Calculated properties

Cl6CuU (C2/m) by r²SCAN+rVV10 -> volume 24.9 Å³/atom
CuF5Fe (P-1) by r²SCAN+U -> largest spin moment within a sphere 4.07 μB
Th2CCl3 (C2/m) by r²SCAN+rVV10 -> gap slope with pressure -35.6 meV/GPa, theoretical gap slope with log volume 1.19 eV, theoretical least direct gap slope with log volume 0.86 eV, hydrostatic bulk modulus 33.6 GPa
LiPS4Zn (I-4) by r²SCAN shifted to the HSE06 gap -> refractive index at 589 nm (across c) 2.26, refractive index at 589 nm (along c) 2.19